First-principles data

first intermediate in the aqueous cleavage of the Si-As bond of SiF3-AsH2 (a cluster model of arsenic-doped silicon) by F⁻, 3 further explicit waters, etchant at 1 mol/L, associative path; at this point: adduct
functional: B3LYP-D4/C-PCM
Si-As distance (bond to the leaving group): 2.377 Å